DFT results

Crystal; Case; Theory; Remark; top of the occupied states relative to that of the polar orthorhombic Pca2_1 film, anion-aligned [eV]; E_CBM − E_CBM(polar Pca21 film), aligned at the anions [eV]
polar orthorhombic HfO2 (space group 29) with cation-site Sr at 6.25% and compensating O vacancies on 3.12% of the O sublattice; in-plane lattice fixed to the polar phase's (111) plane at +2% biaxial strain, most stable orientation of this phase, one Hf30Sr2O62 special quasirandom structure; HSE06 on r2SCAN+rVV10 geometries; "not checked against measurements; the polar phase is strongly distorted; the best-oriented polar phase is strongly distorted"; 0.00; 0.00
polar orthorhombic HfO2 (space group 29) with cation-site In at 6.25% and compensating O vacancies on 1.56% of the O sublattice; in-plane lattice fixed to the polar phase's (001) plane at -2% biaxial strain, most stable orientation of this phase, one Hf30In2O63 special quasirandom structure; HSE06 on r2SCAN+rVV10 geometries; not checked against measurements; -0.09; -0.05
orthorhombic Pbcn HfO2; epitaxial constraint: polar phase (101), biaxial strain +3%, orientation chosen by lowest energy for this phase; HSE06 on r2SCAN+rVV10 geometries; not checked against measurements; -0.46; 0.16
polar orthorhombic (Pca21) HfO2 with Gd on 12.5% of the cation sites and compensating vacancies on 3.12% of the O sites; clamped to the polar phase's (001) plane at +2% biaxial strain, in its own lowest orientation, one quasi-random Hf28Gd4O62 cell; HSE06 on r2SCAN+rVV10 geometries; "not checked against measurements; 4f levels left out"; -0.01; 0.02